First-principles data

formula, space group, system, method, remark, calculated bandgap energy [eV]
Zr₂CrB₂, "P4/mbm, No. 127", "(001) biaxial strain, ε = +1%", PBE, not the ground state, 0.0